First-principles data

Formula, Space group, Case, Functional, Remark, Result, experiment
C2BrNO, P-1, at 1.5 GPa, DD-PBE0, -, computed smallest valence-to-conduction band gap at the same k-point 5.965 eV, -
Mg2HgZn3O6, P3m1, -, GGA-PBEsol, without LO-TO splitting, highest-frequency Γ mode without LO–TO splitting 612 1/cm, -
Zn4SSeTe2, I-42m, -, PBEsol+D3(BJ)+U, -, effective mass of electrons 0.14 m0, -
monoclinic CdRbClBr₂, "P2₁/m, No. 11", -, GGA-PBEsol, -, static relative permittivity 8, -
orthorhombic CsNO₂, "Imm2, No. 44", -, GGA-PBEsol, doubtful, directional harmonic mean hole mass ⟨1/m_h*⟩⁻¹ 2.584 m0, -
tetragonal calcium rhodium silicide CaRhSi₃, "I4mm, No. 107", -, GGA-PBEsol, -, room-temperature resistivity 30 μΩ·cm, -
tetragonal Zr-Ir-Fe compound ZrIr₂Fe, "P4/mmm, No. 123", -, optB88-vdW, -, computed band-gap energy 0.0 eV, -
trigonal Mg₆S₅Se, "P3̄m1, No. 164", -, r²SCAN, -, volume per atom 18 Å³ per atom, -
SnSiGe2, Pm, -1% uniaxial strain along [010], GGA-PBEsol, -, volume per atom 25 Å³ per atom, -
orthorhombic calcium gallium sulfide CaGa₂S₄, "Cccm, No. 66", -, HSE, -, computed band-gap energy 3.8 eV, "CaGa2S4 (orthorhombic, Fddd): band gap 4.2 eV"
HgPbS2, P-4m2, at 0.5 GPa, PBE0+SOC, -, lowest zone-center optical phonon frequency (negative if imaginary) 21.74 1/cm, -
orthorhombic Ca₄TeSeF₄, "Cmmm, No. 65", +1% (001) biaxial strain, r²SCAN, -, strain energy E_s 1.220 meV per atom; mean in-plane stress (negative in compression) 1.038 GPa, -
orthorhombic SnS, "Pnma, No. 62", pressure: 4 GPa, HSE, -, computed smallest valence-to-conduction band gap at the same k-point 1.145 eV, "SnS (orthorhombic, Pnma) at ambient pressure: smallest direct gap 1.3 eV (approximate)"
ScInS2, P63/mmc, -, r²SCAN, -, directional harmonic mean hole mass ⟨1/m_h*⟩⁻¹ 0.298 m0, -
monoclinic Ta-V-Pd compound TaVPd₁₀, "C2/m, No. 12", -, r²SCAN, -, E_form -0.3 eV/atom, -
AlSeCl7, P1, at 8 GPa, MACE-MPA-0+D3(BJ) (machine-learned potential), without LO-TO splitting, highest-frequency Γ mode without LO–TO splitting 563 1/cm, -